Calculated properties

r2SCAN+rVV10 gives an Ag-on-Mg substitution (Ag_Mg) in ordered Mg0.75Cd0.25Te (#215) (an ordered alloy) a distance from the Ag atom to its nearest neighbour, Te (charge 0) of 2.77 Å, a displacement of the Ag atom from the lattice site (charge 0) of 0.02 Å, a distance from the Ag atom to its nearest neighbour, Te (charge -1) of 2.79 Å and a displacement of the Ag atom from the lattice site (charge -1) of 0.01 Å.